formula, space group, case, functional, result
CdAlSbS, "R3m, rhombohedral", "oxygen-for-antimony substitution (OSb), optimal growth conditions for forming the defect", r²SCAN+rVV10 with HSE06 band edges, formation energy with Fermi level in mid gap 2.65 eV
Ag6BiF12 (001) surface, "P-1, triclinic", "outermost layer Ag, subsurface F and AgF, from the bulk band edges", hybrid DFT (HSE06), ionization potential 7.19 eV